{"compound": "Ru₉Pt", "space_group": "P-6m2", "system": "under 10 GPa", "method": "DFT (r2SCAN)", "theoretical band gap [eV]": 0.00}
{"compound": "Ag₂Ga₂STe₃", "space_group": "P1", "system": "P1 ordering, 67% unlike pairs", "method": "DFT (LDA)", "theoretical band gap [eV]": 0.34}